Simulation summary

1. Nb$_3$Rh$_2$Pd (P4/mmm): r2SCAN mean Bader atomic volume of niobium 13.9 Å³, mean Bader atomic volume of rhodium 17.5 Å³, mean Bader atomic volume of palladium 18.1 Å³
2. Ta$_3$Zn$_3$N (Fd$\bar{3}$m): r2SCAN (remark: metallic, and in good metals electrons carry most of the heat) ratio of bulk to shear moduli (K/G) 1.69, longitudinal elastic wave velocity (v$_l$) 5.30 km/s, shear-wave speed c$_s$ 3.05 km/s, average acoustic velocity 3.39 km/s, T$_{Debye}$ 420 K, minimum lattice thermal conductivity κ$_{min}$ 1.1 W/(m K)
3. Rb$_6$I$_3$BrCl$_2$ (C2/m): r²SCAN+rVV10 average Bader charge of Rb 0.83 e, average Bader charge of I -0.81 e, average Bader charge of Br -0.84 e, average Bader charge of Cl -0.86 e
4. NaLi2VSe4 (I-42m): r²SCAN+rVV10 main component V$_{zz}$ of the EFG tensor at Se 5.35 ×10²¹ V/m², electric field gradient asymmetry η at the selenium nucleus 0.37
5. La$_2$Rh$_5$C$_3$ (P4/mbm): r2SCAN shortest C–C bond length 1.34 Å, shortest Rh–C distance 2.02 Å, shortest La–C distance 2.95 Å
6. L21 Ru$_2$HfSn: HSE06 theoretical direct gap E$_g$^dir 0.40 eV, theoretical band gap in the presence of spin-orbit coupling 0.33 eV, theoretical direct band gap with SOC 0.37 eV
7. IrAs3 (Im-3): HSE06 theoretical direct gap E$_g$^dir 0.80 eV, theoretical band gap in the presence of spin-orbit coupling 0.78 eV, theoretical direct band gap with SOC 0.83 eV
8. C$_6$H$_8$ClNO$_2$ (P$\bar{1}$): r²SCAN+rVV10 m$_e$* 6.30 m_0